Calculated properties

With rigid-ion Morse (force field), we obtain for perovskite MgGeO3 (space group Pnma) (-3% uniaxial strain along [001]) an energy relative to the unstrained cell of 8.611 meV/atom and a uniaxial stress, positive in tension of -9.822 GPa.

Calculations on TiGeSi (space group C2/c, No. 15) (+0.5% uniaxial strain parallel to [100]) with PET-OMAD-S (machine-learned potential) yield an energy relative to the unstrained cell of 0.280 meV/atom and a uniaxial stress, positive in tension of 1.218 GPa.

Calculations on ordered Ge0.7Si0.3 (space group R3m, No. 160) ((0001) in-plane biaxial strain of -3%) with PBEsol (remark: doubtful) yield an energy relative to the unstrained cell of 24.97 meV/atom.

Calculations on Pd (space group Fm-3m, No. 225) ((001) in-plane biaxial strain of +1%) with MEAM (force field) yield an energy relative to the unstrained cell of 1.248 meV/atom and a mean in-plane stress, positive in tension of 1.323 GPa.

With PET-OMAD-S (machine-learned potential), we obtain for Cu2ZrP2 (space group P-3m1, No. 164) (+1.2% uniaxial strain parallel to [0001]) an energy relative to the unstrained cell of 1.120 meV/atom and a uniaxial stress, positive in tension of 1.976 GPa.

With PBEsol, we obtain for RuW2NbO8 (space group Cmmm) (+1.5% uniaxial strain along [001]) an energy relative to the unstrained cell of 1.971 meV/atom and a uniaxial stress, positive in tension of 3.944 GPa.

Calculations on Cd3ZnS3Se (space group Pm, No. 6) (+0.75% uniaxial strain parallel to [010]) with PET-MAD-S 1.6 (machine-learned potential) yield an energy relative to the unstrained cell of 0.232 meV/atom and a uniaxial stress, positive in tension of 0.402 GPa.

Calculations on Ni20B6Sn3 (space group Fm-3m, No. 225) (-3% uniaxial strain parallel to [111]) with PBEsol (remark: doubtful) yield an energy relative to the unstrained cell of 7.447 meV/atom and a uniaxial stress, positive in tension of -7.950 GPa.